Compound & Space group & Method & Alloy formation enthalpy from the Imm2 parent compounds Zn5Se2Te3 and Hg5Se2Te3 [meV per atom] \\
\hline
ZnHg4Se2Te3 & #8 & DFT (PBEsol) & 4.746 \\